Computed values

hexagonal MoSSe in No. 187, antimony substitutional on molybdenum (next to 6 S), on 1 of 8 sublattice sites
functional: LDA
remark: doubtful
net spin moment of the cell: 0.187 μB
largest spin moment on one atom: 0.033 μB

rhombohedral NiO (nickel oxide) in No. 166, neutral missing oxygen atom, simulation box of 28 atoms
functional: r2SCAN
net spin moment of the cell: 0.000 μB
largest spin moment on one atom: 1.547 μB

CdZn2O3 in P63mc, neutral Zn vacancy (site 1 of 2), 48-atom cell
functional: PBE+rVV10L
remark: doubtful: the moment doesn't fit the electron count, so bands are partly filled on this k-mesh
net spin moment of the cell: 1.722 μB
largest spin moment on one atom: 0.275 μB

hexagonal delafossite copper scandium oxide, neutral missing copper atom, simulation box of 32 atoms
functional: PBE
remark: doubtful
net spin moment of the cell: 0.475 μB
largest spin moment on one atom: 0.137 μB

monoclinic ordered Hf0.75Ti0.25S2 in No. 10, neutral missing sulfur atom (site 2 of 3), simulation box of 24 atoms
functional: vdW-DF2
net spin moment of the cell: 2 μB
largest spin moment on one atom: 0.894 μB

tetragonal ordered Hf0.75Zr0.25O2 in No. 115, neutral missing hafnium atom (site 2 of 2), simulation box of 48 atoms
functional: PBEsol
net spin moment of the cell: 4 μB
largest spin moment on one atom: 0.574 μB

Cd3Zn3S4Se2 in P3m1, Al substituting for Cd (site 2 of 3), 1 in 9
functional: LDA
remark: doubtful
net spin moment of the cell: 0.000 μB
largest spin moment on one atom: 0.000 μB

LiGaSe2 in Pna21, Br substituting for Se (site 1 of 2), 1 in 16
functional: PBEsol+D3(BJ)
net spin moment of the cell: 0.972 μB
largest spin moment on one atom: 0.310 μB

rhombohedral ordered LiTa0.5Nb0.5O3 in No. 146, neutral missing niobium atom, simulation box of 40 atoms
functional: PBE
net spin moment of the cell: 5 μB
largest spin moment on one atom: 0.917 μB

orthorhombic Al5GaAsP5 in No. 25, neutral phosphorus antisite on the aluminum site (next to 4 P), simulation box of 24 atoms
functional: HSE06
remark: doubtful
net spin moment of the cell: 0.000 μB

cubic Sr3AsBr3 in No. 221, neutral bromine antisite on the arsenic site, simulation box of 28 atoms
functional: r2SCAN
remark: doubtful
net spin moment of the cell: 0.122 μB
largest spin moment on one atom: 0.003 μB

trigonal ordered Sn0.2Si0.8C in No. 156, neutral native carbon interstitial, simulation box of 30 atoms
functional: RPBE
net spin moment of the cell: 2 μB
largest spin moment on one atom: 0.242 μB

monoclinic C (carbon) in No. 12, neutral lattice vacancy (site 2 of 2), simulation box of 36 atoms
functional: SCC-DFTB+LJ (tight binding)
remark: doubtful: the moment doesn't fit the electron count, so bands are partly filled on this k-mesh
net spin moment of the cell: 0.975 μB
largest spin moment on one atom: 0.181 μB

fergusonite LaNbO4 in C2/c, Ba substituting for La, 1 in 4
functional: r2SCAN
net spin moment of the cell: 0.999 μB
largest spin moment on one atom: 0.092 μB

trigonal ordered ZnS0.875Se0.125 in No. 156, chlorine substitutional on sulfur (site 2 of 7), Cl doping level: 14.3%
functional: LDA
remark: doubtful
net spin moment of the cell: 0.218 μB
largest spin moment on one atom: 0.069 μB

B1 lithium chloride, neutral missing chlorine atom, simulation box of 54 atoms
functional: vdW-DF
net spin moment of the cell: 1 μB
largest spin moment on one atom: 0.122 μB

trigonal ordered Ge0.0625Si0.9375 in No. 156, neutral missing silicon atom (site 13 of 15), simulation box of 48 atoms
functional: PBEsol
remark: doubtful: the moment doesn't fit the electron count, so bands are partly filled on this k-mesh
net spin moment of the cell: 0.504 μB
largest spin moment on one atom: 0.054 μB

monoclinic ordered Si0.5Ge2.5N4 in No. 6, neutral missing germanium atom (site 4 of 5), simulation box of 28 atoms
functional: PBE
net spin moment of the cell: 4 μB
largest spin moment on one atom: 0.379 μB

rhombohedral HfSiC2 in No. 160, bismuth substitutional on hafnium, (0001) biaxial strain ε∥ = +2.25% (ordered-cell indexing), 1 of 7 sublattice sites
functional: r2SCAN
remark: doubtful
net spin moment of the cell: 1 μB

rhombohedral gallium aluminum oxide GaAlO3 in No. 155, phosphorus substitutional on oxygen (site 1 of 2), on 1 of 24 sublattice sites
functional: PBEsol
net spin moment of the cell: 1 μB
largest spin moment on one atom: 0.322 μB

monoclinic calcium zirconium tantalum oxide CaZrTa2O8 in No. 5, neutral missing tantalum atom (site 2 of 2), simulation box of 24 atoms
functional: PBE
remark: doubtful
net spin moment of the cell: 5 μB
largest spin moment on one atom: 0.630 μB

orthorhombic ordered Ge1.5Si1.5N4 in No. 44, boron substitutional on silicon (4-fold site), on 1 of 6 sublattice sites
functional: PBE+D3(BJ)
remark: doubtful
net spin moment of the cell: 0.007 μB
largest spin moment on one atom: 0.001 μB

monoclinic ordered Ga0.6Al0.4As0.8Sb0.2 in No. 8, neutral missing aluminum atom (next to 4 As), simulation box of 30 atoms
functional: PBE
remark: doubtful: the moment doesn't fit the electron count, so bands are partly filled on this k-mesh
net spin moment of the cell: 0.555 μB
largest spin moment on one atom: 0.093 μB

rhombohedral GaS (gallium(II) sulfide) in No. 166, tin substitutional on gallium, on 1 of 14 sublattice sites
functional: LDA
remark: doubtful
net spin moment of the cell: 0.397 μB
largest spin moment on one atom: 0.086 μB